AlGa3N2Sb2 (No. 1), point defect Sb_Ga^{0} (site 6 of 6), 32-atom host supercell, chemical potentials taken from the elemental phases by PET-OMat-S (machine-learned potential) → E_form 1.6 eV
Hf2N4Sc3 (No. 12), point defect F_N (next to 3 Hf and 3 Sc), sublattice concentration 1/12 by HSE06 hybrid DFT → DOS within ~0.4 eV of E_F 0.256 states/eV per atom
NbRu4Ti3 (No. 123) by r2SCAN meta-GGA → unit-cell edge length a 3.081 Å, c 12.41 Å
chalcopyrite magnesium silicon arsenide, point defect Ag_Si, sublattice concentration 1/16 by r2SCAN meta-GGA → net spin magnetisation per cell 3 Bohr magnetons, largest single-site spin moment (m_max) 0.263 Bohr magnetons
Br4CaTl2 (No. 12), (100) slab, 12.2 Å thin film by r2SCAN meta-GGA → CBM depth below vacuum 2.7 eV
Ag6Al (R-3) by EAM (force field) → bulk modulus B 99 GPa
BaInPd (No. 12), (110) slab, 8.8 Å thin film by TM → WF 3.5 eV
Ti2Cu2Al11Ga (C2/m), middle pair by HISS (remark: doubtful: it includes the strain energy of another functional's geometry) → pair interaction energy E_int (negative values indicate attraction) 0.081 eV
Na2PdSe2 (Cmc21), (100) surface, 7.4 Å film by HSE06 hybrid DFT → computed electronic band gap 1.0 eV
berndtite (tin disulfide) (No. 164), isolated sheet, 5-layer slab by rev-vdW-DF2 → computed electronic band gap 1.3 eV; vs measured: SnS2 (P-3m1): band gap = 2.27 eV (monolayer)
GeSSe7Sn3 (No. 156) by DD-RSH-CAM → computed largest eigenvalue gap in the neighborhood of the Fermi level 0.885 eV, computed energy gap between occupied and unoccupied states 0.885 eV
Cu2GaLaSn (No. 129) by HSE06 hybrid DFT (remark: doubtful: it includes the strain energy of another functional's geometry) → E_form -0.5 eV/atom
AsMnPd5 (No. 123), point defect Ge_As, sublattice concentration 1/4 by HSE06 hybrid DFT → substitution energy E_sub 0.0 eV
Mg5Rh6Te (No. 65), (010) slab, 13.1 Å thin film by r2SCAN meta-GGA → average nearest-neighbor distance 2.636 Å, slab thickness between the outermost nuclei 11.49 Å, closest atom–atom distance 2.564 Å
Zr2ZnN (P63/mmc), neutral Zr vacancy, 32-atom cell, from the pure elements by r2SCAN meta-GGA → E_form 3.5 eV
Ni4Zn (R-3m), (10-11) surface, 6.5 Å film by HISS (remark: doubtful: the cells may be in different spin or electronic states, so their differences needn't come from the stated change) → net magnetic moment μ 0.7 μ_B/atom